Simulation summary

When Mo(CO)6 adsorbed on bare Si(100), with buckled dimers (p(2×2)) (coverage 0.85 per nm², intact) is calculated with RPBE-D3//r2SCAN+rVV10 (remark: the same calculation in r2SCAN+rVV10 missed its lab check; at best metastable, as a reacted form is lower in r2SCAN+rVV10), the binding energy to the surface (negative if bound) is -0.06 eV.
We ran r2SCAN+rVV10 on the WF6/α-Al2O3(0001) adsorption system, bare surface (intact molecule, surface coverage 0.73 nm^-2) (remark: not checked against measurements; partly dissociated, with a bond stretched by over 18%; at best metastable, as a reacted form is lower in r2SCAN+rVV10; a bond of the surface opens) and found that its binding energy to the surface (negative if bound) is -2.20 eV.
When adsorbed HfBr4 on the hydroxylated (-111) surface of monoclinic ZrO2, with 4.5 bridging OH groups per nm² (intact molecule, surface coverage 0.75 nm^-2) is calculated with rev-vdW-DF2//r2SCAN+rVV10 (remark: not checked against measurements; a bond of the surface opens), the binding energy to the surface (negative if bound) is -2.86 eV.
We ran rev-vdW-DF2//r2SCAN+rVV10 on PH3(ads) on freestanding ML-MoS2 (intact molecule, surface coverage 0.72 nm^-2) (remark: not checked against measurements) and found that its binding energy to the surface (negative if bound) is -0.19 eV.
We ran r2SCAN+rVV10//rev-vdW-DF2 on O2 adsorbed on Rh(111) precovered with 2.0 CH2CHCH2 per nm² (1.01 nm² cell) (remark: the same calculation in rev-vdW-DF2 missed its lab check on clean surfaces; the slab's lower magnetic state isn't used) and found that its ΔE_ads (negative for stable adsorption) is -1.87 eV.
We ran rev-vdW-DF2 on H2 on the Ni/Si-terminated NiSi(010) surface (b < a < c setting) (remark: this method missed its lab check) and found that its ΔE_ads (negative for stable adsorption) is -0.10 eV.
We ran RPBE-D3//r2SCAN+rVV10 on AlMe3 adsorbed on bare monoclinic HfO2(-111) (intact molecule, surface coverage 0.76 nm^-2) (remark: not checked against measurements; counts from the monomer, though the vapour can be largely dimers) and found that its binding energy to the surface (negative if bound) is -1.87 eV.
We ran HSE06-D3//r2SCAN+rVV10 on TiCl4 adsorbed on GaN(0001) with 3/4 ML F (three F per four top Ga atoms) (intact molecule, surface coverage 0.95 nm^-2) (remark: not checked against measurements; partly dissociated, with a bond stretched by over 18%; the slab has an unscreened polarization field; a bond of the surface opens) and found that its binding energy to the surface (negative if bound) is -2.69 eV.
We ran vdW-DF2 on atomic O adsorbed on TiN(111), with a full layer of O in the places of the next N, and H on one O in three (coverage of 1.08 nm⁻²) (remark: not checked against measurements; an idealized termination; a bond of the surface opens) and found that its binding energy to the surface (negative if bound) is -6.85 eV and its adsorption energy with respect to 1/2 O2(g) is -4.16 eV.
We ran HSE06-D3//r2SCAN+rVV10 on TiCl4 on the hydroxylated (001) facet of anatase-phase TiO2 carrying 4.7 terminal OH groups per nm² (intact molecule, surface coverage 0.78 nm^-2) (remark: not checked against measurements; the real surface's reconstruction is left out; a bond of the surface opens) and found that its binding energy to the surface (negative if bound) is -1.72 eV.
When Zr(NMe2)4 adsorbed on bare Cu(111) (intact molecule, surface coverage 0.67 nm^-2) is calculated with rev-vdW-DF2 (remark: the same calculation in r2SCAN+rVV10 missed its lab check), the binding energy to the surface (negative if bound) is -1.58 eV.
When CF4 on free-standing single-layer h-BN (intact molecule, surface coverage 0.74 nm^-2) is calculated with ωB97M-V//r2SCAN+rVV10 (remark: not checked against measurements), the binding energy to the surface (negative if bound) is -0.21 eV.
When acetylacetone (enol) adsorbed on hydroxylated bixbyite Y2O3(111), with 3.1 bridging OH per nm² (coverage 0.52 per nm², intact) is calculated with HSE06-D3//r2SCAN+rVV10 (remark: not checked against measurements; at best metastable, as a reacted form is lower in r2SCAN+rVV10), the binding energy to the surface (negative if bound) is -1.72 eV.
When β-phase Si3N4(0001) with 6.0 NH2 and 6.0 NH per square nanometre and SO2 adsorbed on it (intact molecule, surface coverage 0.67 nm^-2) is calculated with HSE06-D3//r2SCAN+rVV10 (remark: not checked against measurements), the binding energy to the surface (negative if bound) is -0.69 eV.
When AlMe2Cl adsorbed on α-cristobalite SiO2(101) with 4.9 Si-CH3 per nm² (intact molecule, surface coverage 0.61 nm^-2) is calculated with RPA@PBEsol//r2SCAN+rVV10 (remark: not checked against measurements; counts from the monomer, though the vapour can be largely dimers), the binding energy to the surface (negative if bound) is -0.20 eV.
We ran rev-vdW-DF2 on Si(OEt)4 adsorbed on Ir(111), with a quarter layer of O in fcc hollows (2×2) (intact molecule, surface coverage 0.98 nm^-2) (remark: not checked against measurements; at best metastable, as a reacted form is lower in r2SCAN+rVV10) and found that its binding energy to the surface (negative if bound) is -1.20 eV.
When tmeda adsorbed on Ni-terminated δ-Ni2Si(100) (axes b < a < c) (tmeda: tetramethylethylenediamine) is calculated with r2SCAN+rVV10//rev-vdW-DF2 (remark: the same calculation in rev-vdW-DF2 missed its lab check), the ΔE_ads (negative for stable adsorption) is -2.81 eV and the energy of formation from CH4(g), NH3(g) and H2(g) is 3.67 eV.
We ran CCSD(T)-corrected RPA+rSE//r2SCAN+rVV10 on HF/OH:4H-SiC(0001), with each top-layer Si bonded to a single OH (intact molecule, surface coverage 1.02 nm^-2) (remark: not checked against measurements; an idealized termination) and found that its binding energy to the surface (negative if bound) is -0.40 eV.
We ran RPA+rSE@PBEsol//r2SCAN+rVV10 on hydroxylated wurtzite ZnO(0001) (5.6 bridging OH per nm²) with adsorbed HF (intact molecule, surface coverage 0.92 nm^-2) (remark: not checked against measurements; the slab has an unscreened polarization field; at best metastable, as a reacted form is lower in r2SCAN+rVV10) and found that its binding energy to the surface (negative if bound) is -0.45 eV.
We ran optB88-vdW//rev-vdW-DF2 on Ru(CO)4 adsorbed on Ru(0001) precovered with 7.9 O per nm² (1.02 nm² cell) (remark: the same calculation in rev-vdW-DF2 missed its lab check on clean surfaces) and found that its ΔE_ads (negative for stable adsorption) is -2.63 eV.
When Al(CH3)Cl2 adspecies on the Al termination of Al3Ti(110) is calculated with optB88-vdW//rev-vdW-DF2 (remark: the same calculation in rev-vdW-DF2 missed its lab check), the ΔE_ads (negative for stable adsorption) is -1.76 eV and the E_f (vs. Al(s), CH4(g), HCl(g), H2(g)) is -3.54 eV.
When SiMe2(NMe2)2 adsorbed on bare Ni(111) (intact molecule, surface coverage 1.20 nm^-2) is calculated with rev-vdW-DF2 (remark: the same calculation in r2SCAN+rVV10 missed its lab check), the binding energy to the surface (negative if bound) is -1.27 eV.
We ran rev-vdW-DF2//r2SCAN+rVV10 on tricarbonyl(1,3-cyclohexadiene)ruthenium adsorbed on bare α-MoO3(010) (intact molecule, surface coverage 0.77 nm^-2) (remark: not checked against measurements; the gap nearly closes, so it's sensitive to the cell and method) and found that its binding energy to the surface (negative if bound) is -0.46 eV.
When CH3 adsorbed on Al/Rh-terminated RhAl(110) is calculated with rev-vdW-DF2 (remark: this method missed its lab check), the ΔE_ads (negative for stable adsorption) is -1.93 eV and the energy of formation from CH4(g) and H2(g) is 0.53 eV.